Calculations on the reaction MoF6 → MoF5* + F* on Ru(0001), with a full layer of H in fcc hollows (1.01 nm² cell) with r2SCAN+rVV10 (remark: this method missed its lab check on barriers; the saddle may be that of another motion) yield a transition-state energy (relative to the separated reactants) of 0.81 eV.
With transition-state theory on r2SCAN+rVV10, we obtain for HfCl4 adsorbed on a full inhibitor layer of FC6H4NH2 (bound by FC6H4NH2 → C6H5NF* + ½ H2; 5.4 per nm²) on Cu (111), bare (cell footprint 1.48 nm², gas pressure set to 10 Pa) (remark: not checked against measurements; with estimated vibrations) a log10 of the equilibrium fractional coverage by the intact molecule, ignoring reactions (250 °C) of -8.8.
Calculations on the reaction GaCl3 → GaCl2* + Cl* at a full inhibitor layer of aniline (bound by aniline + OH* → C6H6N* + H2O; 4.2 per nm²), less one molecule per cell, on a-HfO2 (6.7 OH/nm²) (A = 1.19 nm² per cell) with optB88-vdW//r2SCAN+rVV10 (remark: not checked against measurements; one patch of a glass that a learned potential made) yield a transition-state energy (relative to the separated reactants) of -0.69 eV, an activation barrier (from the adsorbed state) of 0.50 eV and a shift of the transition-state energy by the inhibitor (inhibited less uninhibited surface, each at its best site) of 0.84 eV.
With optB88-vdW//r2SCAN+rVV10, we obtain for the reaction O-[C6H11]* + HfCl4 → O-HfCl3* + [C6H11]Cl at a full inhibitor layer of 3-hexyne (bound by hexyne + H* → C6H11*; 3.1 per nm²) on TiN(111) terminated by a full O overlayer where the next N plane would sit, with one H per three O (A = 1.62 nm² per cell) (remark: not checked against measurements; from a constrained structure, not a true saddle) a transition-state energy (relative to the separated reactants) of 3.99 eV and an activation barrier (from the adsorbed state) of 4.55 eV.
With rev-vdW-DF2//r2SCAN+rVV10, we obtain for the reaction O-H* + Co(iPr-amd)2 → O-Co(iPr-amd)* + HiPr-amd (Co(iPr-amd)2 = bis(N,N'-diisopropylacetamidinato)cobalt) on methylated amorphous SiO2 (a model of SiOCH), with 2.8 Si-CH3 and 1.4 OH per nm² (1.45 nm² cell) (remark: r2SCAN+rVV10 missed its lab check on barriers; one patch of a glass that a learned potential made; the slab may have a lower form) an activation barrier (from the adsorbed state) of 0.30 eV and a transition-state energy (relative to the separated reactants) of -0.73 eV.
With transition-state theory on rev-vdW-DF2//r2SCAN+rVV10, we obtain for the reaction Hf(NMe2)4 → C8H23HfN4* + H* (by C-H scission; Hf(NMe2)4 = tetrakis(dimethylamido)hafnium) at a full inhibitor layer of phenylphosphonic acid (bound by PhPO3H2 → PC6H6O3* + ½ H2; 2.0 per nm²) on W (110), bare (cell footprint 1.48 nm², gas pressure set to 10 Pa) (remark: not checked against measurements; an unconfirmed saddle; assumes that the H is carried off; other bonds change too; the true top may be higher; with estimated vibrations) a log10 of the net rate per site in s⁻¹, ignoring competing reactions (150 °C) of 3.3, a log10 of the net rate per site in s⁻¹, ignoring competing reactions (250 °C) of 1.4 and a log10 of the net rate per site in s⁻¹, ignoring competing reactions (350 °C) of 0.2.
With transition-state theory on optB88-vdW//r2SCAN+rVV10, we obtain for the reaction [C6H5N]H* + Ru(EtCp)2 → [C6H5N]Ru(EtCp)* + EtCpH (Ru(EtCp)2 = bis(ethylcyclopentadienyl)ruthenium) at a full inhibitor layer of aniline (bound by aniline → C6H6N* + ½ H2; 3.9 per nm²), less one molecule per cell, on Mo(110) with a (2×1) array of threefold-coordinated O adatoms at a coverage of 0.5 ML (cell footprint 1.82 nm², gas pressure set to 10 Pa) (remark: not checked against measurements; from a constrained structure, not a true saddle; the final products' energy is unknown; with estimated vibrations) a log10 of the net rate per site in s⁻¹, ignoring competing reactions (150 °C) of -43.8, a log10 of the net rate per site in s⁻¹, ignoring competing reactions (250 °C) of -35.6 and a log10 of the net rate per site in s⁻¹, ignoring competing reactions (350 °C) of -30.0.
With rev-vdW-DF2//r2SCAN+rVV10, we obtain for the reaction MoO2Br* + H2 → MoHO2* + HBr on amorphous TiO2 with an OH density of 4.1 per nm², holding the product of O-H* + MoO2Br2 → O-MoO2Br* + HBr (A = 1.46 nm² per cell) (remark: not checked against measurements; one patch of a glass that a learned potential made; the precursor's own reaction is doubtful) an activation barrier (from the adsorbed state) of 1.22 eV, a transition-state energy (relative to the separated reactants) of 1.14 eV, a reaction energy (from the separated reactants to the adsorbed products) of 0.81 eV, a reaction energy (from the separated reactants to the separated products) of 1.18 eV and a desorption energy of the gaseous product of 0.37 eV.